Within HISS, an O vacancy near the interface of amorphous HfO2 on amorphous InGa3Zn2O8 (3.0 Å into the amorphous HfO2 from interface 2, at a site bonded to 3 Hf) (remark: one site in one model; one charge is only metastable; the same calculation in HSE06 missed its lab check) is found to have a thermodynamic charge-state transition energy (+1/0) measured from the valence band top of amorphous InGa3Zn2O8 of 4.43 eV.
near-interface oxygen vacancy in a-Al2O3/a-InGa3Zn2O8 (6.5 Å from interface 2 in a-InGa3Zn2O8, coordinated by 1 Ga, 2 In and 1 Zn) was studied in HISS (remark: one site in one model; one charge is only metastable; the glass itself may hold the carrier; a nearby site is lower; a lower state of another sort isn't counted; not converged with the cell's size; a lower structure may be missing; the same calculation in HSE06 missed its lab check), where its thermodynamic charge-state transition energy (+2/+1) measured from the valence band top of amorphous InGa3Zn2O8 equals 4.20 eV.